{"formula": "Ca2Pt3ZnSi4", "sg": "P-4m2", "case": "neutral V_{Si} (site 3 of 3), 40-site supercell", "xc": "OFR2", "density of states within about 0.4 eV of the Fermi level [states/eV per atom]": 0.380}
{"formula": "Mg2PdNi", "sg": "P4/mmm", "xc": "MVS", "density of states within about 0.4 eV of the Fermi level [states/eV per atom]": 0.376}
{"formula": "CuFe2S3", "sg": "Pnma", "xc": "PBEsol", "remark": "doubtful: the run may have ended in a false, metastable or unconverged electronic or spin state", "density of states within about 0.4 eV of the Fermi level [states/eV per atom]": 0.692}
{"formula": "Sr2ZnGa4Al3", "sg": "P-4m2", "case": "neutral V_{Al} (5-fold site), 30-site supercell", "xc": "HSE12s", "density of states within about 0.4 eV of the Fermi level [states/eV per atom]": 0.284}
{"formula": "Cu6As2PS7", "sg": "Cc", "case": "intermediate pair", "xc": "HSE06", "remark": "doubtful: the run may have ended in a false, metastable or unconverged electronic or spin state", "density of states within about 0.4 eV of the Fermi level [states/eV per atom]": 0.258}
{"formula": "CrPt2Pd", "sg": "P4/mmm", "case": "neutral Pt_{Cr}, 32-site supercell", "xc": "HISS", "density of states within about 0.4 eV of the Fermi level [states/eV per atom]": 0.519, "spin polarisation near the Fermi level [%]": 20.31, "net spin moment of the cell [μB]": 19.79, "largest spin moment on one atom [μB]": 3.643}
{"formula": "Sc4Ir2In", "sg": "R-3m", "xc": "BEEF-vdW", "density of states within about 0.4 eV of the Fermi level [states/eV per atom]": 0.631}
{"formula": "TiMo3STe7", "sg": "Pm", "case": "neutral Te vacancy (site 7 of 7), 24-atom cell", "xc": "HSE06", "density of states within about 0.4 eV of the Fermi level [states/eV per atom]": 0.318}
{"formula": "Cu3P", "sg": "P63cm", "case": "As substituting for P, 1 in 6", "xc": "r2SCAN", "density of states within about 0.4 eV of the Fermi level [states/eV per atom]": 0.138}
{"formula": "Sr2Pt3NiAl4", "sg": "P-4m2", "case": "neutral Al-on-Sr antisite, 30-atom cell", "xc": "AM05", "density of states within about 0.4 eV of the Fermi level [states/eV per atom]": 0.530}
{"formula": "Fe3Co2Ni7", "sg": "Pmmm", "xc": "r2SCAN", "density of states within about 0.4 eV of the Fermi level [states/eV per atom]": 0.539, "spin polarisation near the Fermi level [%]": -50.54, "largest spin moment on one atom [μB]": 3.041}
{"formula": "Zr4SiC2", "sg": "Cmcm", "xc": "LDA", "density of states within about 0.4 eV of the Fermi level [states/eV per atom]": 0.507}
{"formula": "Y2Rh3Si", "sg": "P63/mmc", "case": "neutral Rh vacancy, 36-atom cell", "xc": "r2SCAN+SOC", "density of states within about 0.4 eV of the Fermi level [states/eV per atom]": 0.513}
{"formula": "molybdenum diphosphide", "sg": "Cmc2_1", "case": "Ag_{Mo}, doped with 12.5% silver", "xc": "PBEsol", "density of states within about 0.4 eV of the Fermi level [states/eV per atom]": 0.284}
{"formula": "Nb6VAl", "sg": "Pm-3", "xc": "r2SCAN", "density of states within about 0.4 eV of the Fermi level [states/eV per atom]": 1.020}
{"formula": "Ta4AlC3 MAX phase", "case": "Ag_{Al}, doped with 25% silver", "xc": "HSE06", "density of states within about 0.4 eV of the Fermi level [states/eV per atom]": 0.268}
{"formula": "Zr2NbVN4", "sg": "P1", "xc": "HSE06", "density of states within about 0.4 eV of the Fermi level [states/eV per atom]": 0.171}
{"formula": "MgW2O6", "sg": "Pmn2_1", "case": "Sr_{Mg}, substitution level 1/4", "xc": "r2SCAN+SOC", "density of states within about 0.4 eV of the Fermi level [states/eV per atom]": 0.272}
{"formula": "Mo3SnS7Te", "sg": "P3m1", "case": "Cr_{Mo} (site 1 of 3), substitution level 1/9", "xc": "HSE06", "density of states within about 0.4 eV of the Fermi level [states/eV per atom]": 0.071, "net spin moment of the cell [μB]": 0.049, "largest spin moment on one atom [μB]": 2.463}
{"formula": "WMo9Ge4Si2", "sg": "P1", "case": "Al_{Si} (next to 10 Mo), substitution level 1/4", "xc": "PBEsol", "density of states within about 0.4 eV of the Fermi level [states/eV per atom]": 0.619}
{"formula": "RhNiAl2", "sg": "P4/mmm", "case": "Si_{Al} (site 1 of 2), substitution level 1/12", "xc": "HSE06", "density of states within about 0.4 eV of the Fermi level [states/eV per atom]": 0.376}
{"formula": "GaAl2N2As", "sg": "P1", "case": "neutral V_{N} (next to 3 Al and 1 Ga), 24-site supercell", "xc": "PBEsol", "density of states within about 0.4 eV of the Fermi level [states/eV per atom]": 0.167}
{"formula": "TiPt8", "sg": "I4/mmm", "case": "Au_{Ti}, doped with 20% gold", "xc": "r2SCAN", "density of states within about 0.4 eV of the Fermi level [states/eV per atom]": 0.915}
{"formula": "HoMn2Si2", "sg": "I4/mmm", "case": "Ge substituting for Si, 25% Ge", "xc": "r2SCAN", "remark": "doubtful: the cell isn't fully relaxed", "density of states within about 0.4 eV of the Fermi level [states/eV per atom]": 0.760, "spin polarisation near the Fermi level [%]": -8.58, "net spin moment of the cell [μB]": 9.129, "largest spin moment on one atom [μB]": 4.039}
{"formula": "CoGa2Al6", "sg": "P31m", "case": "neutral V_{Ga}, 54-site supercell", "xc": "r2SCAN+SOC", "density of states within about 0.4 eV of the Fermi level [states/eV per atom]": 0.325}
{"formula": "Pd7Ni", "sg": "Fm-3m", "xc": "PBEsol", "density of states within about 0.4 eV of the Fermi level [states/eV per atom]": 1.601, "spin polarisation near the Fermi level [%]": -28.56, "largest spin moment on one atom [μB]": 0.968}
{"formula": "SrHfCu4Al2", "sg": "P-6m2", "xc": "TM", "density of states within about 0.4 eV of the Fermi level [states/eV per atom]": 0.475}
{"formula": "Fe7Pt3Ni2", "sg": "P2/m", "case": "neutral V_{Ni}, 24-site supercell", "xc": "HISS", "remark": "doubtful: the cells may be in different spin or electronic states, so their differences needn't come from the stated change", "density of states within about 0.4 eV of the Fermi level [states/eV per atom]": 0.229, "spin polarisation near the Fermi level [%]": -34.28, "net spin moment of the cell [μB]": 49.26, "largest spin moment on one atom [μB]": 3.421}
{"formula": "CuGaSn3O8", "sg": "Cm", "case": "neutral O vacancy (site 2 of 6), 26-atom cell", "xc": "HSE06", "density of states within about 0.4 eV of the Fermi level [states/eV per atom]": 0.000}
{"formula": "LaPt3Cu2", "sg": "P6/mmm", "xc": "r2SCAN", "density of states within about 0.4 eV of the Fermi level [states/eV per atom]": 0.466}
{"formula": "RhPtGe", "sg": "F-43m", "case": "neutral Rh-on-Ge antisite, 24-atom cell", "xc": "rev-vdW-DF2", "density of states within about 0.4 eV of the Fermi level [states/eV per atom]": 0.571}
{"formula": "KReBr6", "sg": "R-3", "xc": "r2SCAN+SOC", "density of states within about 0.4 eV of the Fermi level [states/eV per atom]": 0.443, "largest spin moment on one atom [μB]": 1.714, "largest orbital moment on one atom, in size [μB]": 0.087}